## Zr-site In in amorphous ZrB₂, mean across local environments, one per site
r2SCAN results
remark: not checked against measurements; a learned potential made the glass; some hops end in hardly any well; only 2 sites gave a value; sites were chosen for an easy hop of the host's atom
activation barrier for a jump into an adjacent vacant Zr site: 0.36 eV
relative activation energy for vacancy hopping vs Zr (barrier difference less binding): -1.25 eV